| formula | theory | remark | result |
|---|---|---|---|
| orthorhombic CsO(011) covered by monoclinic Nb2O5(100) | r²SCAN+rVV10 with HSE06 band edges | - | valence offset (film less substrate) -3.33 eV; conduction offset (film less substrate) -2.45 eV |
| P63mc BeO(11-20) on Fm-3m PbTe(110) | r²SCAN+rVV10 with HSE06 band edges | - | valence offset (film less substrate) -3.79 eV |
| cubic HfO2(111) covered by MoSi2-type OsAl2(101) | r²SCAN+rVV10 with HSE06 band edges | - | valence offset (film less substrate) 4.73 eV; conduction offset (film less substrate) 0.34 eV |
| triclinic HfZrO4(101) [baddeleyite (-101)] covered by orthorhombic InGaN2(110) [wurtzite (10-10)] | r²SCAN+rVV10 with HSE06 band edges | - | valence offset (film less substrate) 1.41 eV; conduction offset (film less substrate) -2.37 eV |
| cubic GaP(110) covered by orthorhombic ScAlN2(110) [wurtzite (10-10)] | r²SCAN+rVV10 with HSE06 band edges | - | valence offset (film less substrate) -1.64 eV; conduction offset (film less substrate) 0.36 eV |
| orthorhombic CaCl2(100) covered by orthorhombic RuSb2(010) | r²SCAN+rVV10 with HSE06 band edges | - | valence offset (film less substrate) 3.84 eV; conduction offset (film less substrate) -2.68 eV |
| tetragonal AcOCl(001) covered by hexagonal BN(0001) | r²SCAN+rVV10 with HSE06 band edges | - | valence offset (film less substrate) 0.89 eV; conduction offset (film less substrate) 0.72 eV |
| α-GaF3(11-20) covered by tetragonal GeO2(100) | r²SCAN+rVV10 with HSE06 band edges | - | valence offset (film less substrate) 3.15 eV; conduction offset (film less substrate) -0.86 eV |
| β-BaCu4S3(010) covered by orthorhombic Sr2PdO3(001) | r²SCAN+rVV10 with HSE06 band edges | - | valence offset (film less substrate) -0.70 eV; conduction offset (film less substrate) 0.46 eV |
| stannite-type Cu2CdGeTe4(001) covered by tetragonal Ba2ZrO4(001) | r²SCAN+rVV10 with HSE06 band edges | - | valence offset (film less substrate) -1.91 eV; conduction offset (film less substrate) 2.18 eV |
| F-43m BN(100) on Fd-3m Gd2Ti2O7(100) | r²SCAN+rVV10 with HSE06 band edges | 4f levels left out | valence offset (film less substrate) 1.82 eV; conduction offset (film less substrate) 3.12 eV |
| cubic CsPbCl3(110) covered by cubic MgAl2O4(110) | r²SCAN+rVV10 with HSE06 band edges | - | valence offset (film less substrate) -2.58 eV |